| compound | symmetry | case | theory | remark | result |
|---|---|---|---|---|---|
| bromine-modified silicon (100) (starting surface: clean, p(2×2) asymmetric dimers, amount added: 3.4 atoms/nm²) | - | recoil ejection of Br from the surface, kick along the outward normal to the Br atom, which has 1 Br-Si bond to the surface and is outermost, 1.18 nm² cell at 0 K, one trajectory after a recoil of 4.746 eV | r2SCAN molecular dynamics | - | max. Br restoring force 2.34 eV/Å; vertical rise Δz of Br at maximum force 0.80 angstrom; ejection angle from the surface normal as the Br clears the surface 24 deg; surface-parallel component of the Br kinetic energy at escape 0.08 eV; kinetic energy of the substrate when Br clears the surface 0.44 eV; max. displacement in the slab as the Br gets clear 0.66 angstrom |
| Cl monomer on Au(100) | - | - | r2SCAN+rVV10 | - | adatom–Au bond length (shortest) at the most stable site 2.49 angstrom; perpendicular height over the clean surface's highest atom, in the most favorable site 1.95 angstrom; atoms-in-molecules (AIM) charge at the lowest-energy site -0.43 e; absolute Hirshfeld spin moment of the adatom at its most stable site 0.00 μ_B |
| hydroxylated α-Al₂O₃(0001) (15.3 bridging OH/nm²) | - | gain peak (mostly the O-H stretch of OH bonded to two Al) in the infrared difference spectrum (after less before, reacting groups only, field normal to the surface, 20 cm-1 line width) of the step O-SiMe3* + TiCl4 → O-TiCl3* + SiMe3Cl (earlier: SiMe3(NMe2) binds at O-H and loses NMe2 as HNMe2), 1.4 nm² cell | r2SCAN+rVV10 | such values missed their lab check in r2SCAN+rVV10; the product may have lower forms | ω_harm 3834 cm-1 |
| bare Ni(111) | - | ordered monolayer of the amine C12H27N (R-NH2 → RNH2*, R = dodecyl), 3.85 molecules per nm², 1 per cell | r2SCAN+rVV10 on rev-vdW-DF2 geometries | not checked against measurements; uncertain by about 0.2 μB | adsorption-induced change in the spin magnetic moment of the ferromagnetic slab -0.3 μB per molecule |
| amorphous InGaZnO₄ with 6.9 OH/nm² | - | band of the antisymmetric deformation of CH3 bonded to C (mixed with the scissor of CH2 bonded to C and N; 4 modes per cell) at the reacting site before the step O-SiH2(NEt2)* + H2O → O-SiH2(OH)* + HNEt2 (earlier: SiH2(NEt2)2 binds at O-H and loses NEt2 as HNEt2), 1.2 nm² cell | DFT (PBEsol) | not checked against measurements; one small patch, and a learned potential made the glass; rough, from few k-points | absolute IR intensity A per cell (E ∥ surface, both directions summed) 18 km/mol |
| luzonite Ga3AlAs4 | P-43m | Ca on Al's site, an ordered alloy | hybrid DFT (HSE06) | a further charge may be stable; not checked against measurements | most positive stable charge state 0.00 e; lowest stable defect charge state -1 e |
| amorphous Ga-Zn-O with Ga:Zn = 2:1 | - | O atom (neighbours Ga at 1.86 Å (which has 4 O), Zn at 2.01 Å (4 O), Zn at 2.06 Å (4 O), Zn at 2.15 Å (4 O); 2.42 Å from the defect) at an O vacancy (charge +2; the missing O was bonded to 2 Ga and 1 Zn; nearest metals Zn at 1.9 Å, Ga at 2.5 Å, Ga at 2.8 Å, Ga at 2.8 Å and Ga at 3.2 Å), 1 eV broadening, energy scale calibrated to ZnO's measured peak | r2SCAN with half a core hole | not checked against measurements; a learned potential made the glass | O K-edge absorption cross section at the 1st of 2 peaks 1.04 Mb; peak absorption cross section at the oxygen K edge (2nd peak out of 2) 1.36 Mb |
| monoclinic HfO₂ | - | In-Ti pair (In_Hf–Ti_Hf), charge -1 | DFT (r2SCAN) | - | Bader charge of one Hf atom 4.3 Å from the defect center 2.64 e |
| orthorhombic Sb₂Se₃ | #62 | interstitial N | DD-RSH-CAM | a lower state may be missing; a further charge may be stable; this method missed its lab check | most positive stable charge state 3 e; lowest stable defect charge state -3 e |
| atomic-O-covered Al-terminated D023-ZrAl₃(110) surface | - | 1.47 nm² cell | rev-vdW-DF2 | the surface itself rearranges; lies above a mixture of thinner and denser layers in rev-vdW-DF2 | WF at 8.2 per nm² 4.72 eV; average Bader charge per adsorbate at a coverage of 8.2 nm⁻² -1.67 e; WF at 12.2 per nm² 4.96 eV; average Bader charge per adsorbate at a coverage of 12.2 nm⁻² -1.67 e; WF at 16.3 per nm² 5.38 eV |
| MgSe₄Zn₃ | #215 | Mg-site Pt, an ordered alloy | DD-RSH-CAM | - | 0–0 transition energy for hole capture starting from charge state -1 2.15 eV; relaxation energy for hole capture in charge state -1 0.35 eV; average phonon energy for hole capture in charge state -1 18 meV; Huang–Rhys factor (lower bound) for hole capture in the -1 charge state 19.2; classical hole capture barrier from the configuration coordinate diagram (initial charge -1) 2.28 eV; PL peak position for radiative hole capture by the -1 charge state 1.80 eV |
| acetic acid adsorbed on bare tetragonal SrTiO3(001), SrO-ended | - | coverage 0.83 per nm², intact | r2SCAN+rVV10 | the real surface's reconstruction is left out; at best metastable, as a reacted form is lower in r2SCAN+rVV10 | E_slab+ads − E_slab − E_ads,free -1.91 eV |